Calculated properties

[rev-vdW-DF2//r²SCAN+rVV10] F-terminated β-Ga2O3(010) (11.6 F/nm²), reaction Ga* + 3 F* + H2O(g) → Ga vacancy + GaF2(OH)(g) + HF(g) at a top Ga atom (originally bonded to 3 F and 2 O), surface unit cell of 1.37 nm² (remark: r2SCAN+rVV10 missed its lab check on which materials etch; the surface is metastable, as it has a lower form): overall reaction energy per atom removed = 4.13 eV
[HSE06 on r²SCAN geometries] a-InZnO (In:Zn = 1:1), In atom (neighbours O at 2.15, 2.17, 2.19 and 2.24 Å; H at 1.80 Å; nearest metal Zn at 2.96 Å; 1.8 Å from the defect) at interstitial H (charge -1; as H on metal; nearest metals In at 1.8 Å, Zn at 2.3 Å, Zn at 2.7 Å, Zn at 2.9 Å and Zn at 3.0 Å) (remark: such values missed their lab check, which had only other elements; a learned potential made the glass; usually not the lowest form at this charge; includes a lasting rearrangement of the glass): quadrupole coupling C_Q of ¹¹⁵In = 236 MHz, field-gradient asymmetry η = 0.62
[rev-vdW-DF2] the reaction RuH(PF2)* → Ru(PF2)* + H* on Ru(0001) (remark: this method missed its lab check): activation barrier from the adsorbed reactant = 0.11 eV
[scalar-relativistic PBE0] isolated system of one neutral hydrogen atom and one neutral tellurium atom, lowest electronic state found, relative to the separated-atom limit (remark: not checked against measurements): interaction energy (1.2 Å apart) = 0.871 eV, interaction energy (1.3 Å apart) = -0.985 eV, interaction energy (1.4 Å apart) = -2.074 eV